Calculated properties

We ran DD-PBE0 on r2SCAN geometries on an extra Zn atom in borosilicate glass with four B to 15 Si (q = 0, average of the lowest-energy sites of the cells) (remark: not checked against measurements; the glass is a bond-switching model) and found that its E$_{sol}$ vs. isolated Zn atom is 0.04 eV.
When the gas-phase dissociative electron attachment e⁻ + SiMe(OEt)2 → Si(OEt)2 + CH3⁻ is calculated with B2GP-PLYP-D3(BJ)//ωB97X-D3(BJ) (remark: not checked against measurements), the 0 K thermochemical limit for the reaction is 1.73 eV.
When CNH$_2$(a) → NH$_2$(a) + C(a), CoAl(110), Al/Co termination is calculated with RPBE//rev-vdW-DF2 (remark: not checked against measurements), the reaction energy with each species adsorbed separately is 0.63 eV.
When a single Ru adatom on Cu(100) with 0.25 ML Si substituted into the top layer is calculated with transition-state theory on PBEsol with r2SCAN+rVV10's prefactor (remark: not checked against measurements; the adatom is metastable, as it's lower once it enters or rearranges the surface; functionals disagree on its spin; the added element's arrangement is assumed), the Γ$_{hop}$ per path in the easiest direction at 25 °C is 1.1e-15 s⁻¹, the Γ$_{hop}$ per path in the easiest direction at 100 °C is 3.7e-10 s⁻¹, the Γ$_{hop}$ per path in the easiest direction at 250 °C is 0.00078 s⁻¹ and the Γ$_{hop}$ per path in the easiest direction at 400 °C is 2.5 s⁻¹.